DFT results

Q: What does r2SCAN with HSE06 band edges give for Ga on Ge's site in zinc-blende GeSi [F-43m]?
A: The (−1/0) thermodynamic transition level above the valence band edge is 0.03 eV and the (−1/0) thermodynamic transition level below the conduction band edge is 1.07 eV.